Calculated properties

1. hexagonal Zr3PtCu2Al3 (P-62m, hexagonal): r2SCAN mean Bader basin volume (Zr) 15.0 Å³, mean Bader basin volume (Pt) 32.4 Å³, mean Bader basin volume (Cu) 22.8 Å³, mean Bader basin volume (Al) 9.8 Å³
2. monoclinic V3As2 (C2/m, monoclinic): r2SCAN mean Bader basin volume (V) 11.3 Å³, mean Bader basin volume (As) 21.2 Å³
3. orthorhombic La2WN4 (Fddd, orthorhombic): r2SCAN mean Bader basin volume (La) 20.2 Å³, mean Bader basin volume (W) 12.5 Å³, mean Bader basin volume (N) 16.6 Å³
4. monoclinic Pb2MgUO6 (P2_1/c, monoclinic): r2SCAN mean Bader basin volume (Pb) 20.4 Å³, mean Bader basin volume (Mg) 4.8 Å³, mean Bader basin volume (U) 13.7 Å³, mean Bader basin volume (O) 13.7 Å³
5. tetragonal C14H12O8Zn2 (I4_1/a, tetragonal): r2SCAN+rVV10 mean Bader basin volume (Zn) 11.1 Å³, mean Bader basin volume (H) 6.9 Å³, mean Bader basin volume (C) 6.4 Å³, mean Bader basin volume (O) 16.7 Å³
6. rhombohedral Ga3O3(AsO4) (R3m, rhombohedral): r2SCAN mean Bader basin volume (Ga) 7.9 Å³, mean Bader basin volume (As) 7.4 Å³, mean Bader basin volume (O) 13.7 Å³
7. orthorhombic LaMgInSn (Pmmm, orthorhombic): r2SCAN mean Bader basin volume (La) 24.6 Å³, mean Bader basin volume (Mg) 11.0 Å³, mean Bader basin volume (In) 34.2 Å³, mean Bader basin volume (Sn) 37.7 Å³
8. orthorhombic CuFeO(PO4) (Pnma, orthorhombic): r2SCAN+U mean Bader basin volume (Cu) 9.6 Å³, mean Bader basin volume (Fe) 7.9 Å³, mean Bader basin volume (P) 2.7 Å³, mean Bader basin volume (O) 13.3 Å³
9. Ni2RuSe4 (P-1): r2SCAN mean Bader basin volume (Ni) 11.4 Å³, mean Bader basin volume (Ru) 15.2 Å³, mean Bader basin volume (Se) 20.8 Å³
10. monoclinic Rb3NdDy2S6 (C2/m, monoclinic): r2SCAN+rVV10 mean Bader basin volume (Rb) 27.3 Å³, mean Bader basin volume (Nd) 19.1 Å³, mean Bader basin volume (Dy) 15.9 Å³, mean Bader basin volume (S) 33.0 Å³
11. monoclinic Cs2Li2CeSe4 (C2/m, monoclinic): r2SCAN+rVV10 mean Bader basin volume (Cs) 37.9 Å³, mean Bader basin volume (Li) 3.7 Å³, mean Bader basin volume (Ce) 19.7 Å³, mean Bader basin volume (Se) 40.0 Å³
12. tetragonal ZnRuSbO6 (P4_2nm, tetragonal): r2SCAN mean Bader basin volume (Zn) 8.4 Å³, mean Bader basin volume (Ru) 9.9 Å³, mean Bader basin volume (Sb) 9.1 Å³, mean Bader basin volume (O) 12.0 Å³
13. SrIr3 (R-3m): r2SCAN mean Bader basin volume (Sr) 16.2 Å³, mean Bader basin volume (Ir) 19.4 Å³
14. tetragonal Ni2CoGe (P4/mmm, tetragonal): r2SCAN mean Bader basin volume (Ni) 10.9 Å³, mean Bader basin volume (Co) 10.5 Å³, mean Bader basin volume (Ge) 12.7 Å³
15. orthorhombic ytterbium orthoaluminate: r2SCAN mean Bader basin volume (Yb) 11.5 Å³, mean Bader basin volume (Al) 3.1 Å³, mean Bader basin volume (O) 11.7 Å³
16. trigonal Ni4B2S6O25 (P-3, trigonal): r2SCAN+U mean Bader basin volume (Ni) 8.9 Å³, mean Bader basin volume (B) 1.1 Å³, mean Bader basin volume (S) 3.4 Å³, mean Bader basin volume (O) 14.0 Å³